## hydroxylated monoclinic ZrO2(-111) with 4.5 bridging OH nm⁻², reaction C2H5O* + H2 → EtOH + H* at a full inhibitor layer of ethanol (bound by EtOH + OH* → C2H5O* + H2O; 4.5 per nm²), 1.33 nm² supercell
r2SCAN+rVV10 results
d(H–Zr) of the new bond in the product: 2.11 Å